## rubidium phosphide (Rb2P3) (Fmmm), H_i^0, supercell size: 30 atoms
v2-sregTM results
cell spin magnetic moment: 1 μB
max. atomic spin moment m_s: 0.107 μB

## sodium indium antimonide (NaInSb) (P1), Te_Sb (8-fold site), sublattice concentration 1/12
vdW-DF3-opt2 results
remark: doubtful: it includes the strain energy of another functional's geometry
substitution energy E_sub: -0.5 eV

## AlInGa2O6 (P31)
r2SCAN results
strong-absorption onset (α = 10 μm⁻¹): 4.290 eV
optical reflectivity at a wavelength of 589 nm: 7.924 %
RI at 589 nm: 1.784
absorption index k at 589 nm: 0.000
RI at 193 nm: 1.765
absorption index k at 193 nm: 0.427

## barium hafnium zirconium oxide (Ba2HfZrO6) (Fm-3m), Hf_i^0, supercell size: 40 atoms
r2SCAN results
remark: doubtful: the moment doesn't fit the electron count, so bands are partly filled on this k-mesh
cell spin magnetic moment: 2.667 μB
max. atomic spin moment m_s: 1.171 μB